With PBEsol+D3(BJ), we obtain for AgSnGaF6 (P3) ((0001) in-plane biaxial strain of -1.5%) (remark: doubtful: this method may have relaxed the cell to another structure than the given one) a computed band gap of 3.54 eV.

With r²SCAN, we obtain for Ta2O5 (tantalum pentoxide) (Cmmm) ((010) in-plane biaxial strain of +2.4%) (remark: without LO-TO splitting) a highest zone-center phonon frequency of 853 cm-1.

With r²SCAN, we obtain for Nb2GaC (R-3m) a phonon-limited resistivity at 300 K of 33.3 μΩ cm.

Calculations on Ba2ZrTiO6 (Fm-3m) with PBEsol yield a bulk modulus of 172 GPa.

Calculations on Ba2Lu2O5 (Ima2) with HSE06 yield a volume of 17.9 Å³/atom.

Calculations on Li2GeTe3 (Imm2) with HSE06 yield a volume of 30.2 Å³/atom.

Calculations on HfTi2GeC4 (P3m1) with HISS+SOC yield a computed band gap of 1.72 eV.

With r2SCAN+D4, we obtain for CaCdSi (Cmcm) a volume of 23.2 Å³/atom.

Calculations on Ta2WZrC4 (Cmmm) (lattice fixed to that of Ta2WTiC4) with r²SCAN yield a density of states within about 0.2 eV of the Fermi level of 0.270 states/eV per atom.

Calculations on ZnO (zinc oxide) ((11-20) in-plane biaxial strain of +0.8%) with MVS yield a computed band gap of 1.43 eV. In experiments on unstrained ZnO (P63mc), the band gap is 3.4 eV (0 K).

Calculations on Rb2KPdCl6 (I4/m) with r²SCAN yield a formation energy of -1.58 eV/atom.

Calculations on Hf3GeC (Cmcm) with r2SCAN+rVV10 yield a formation energy of -0.91 eV/atom.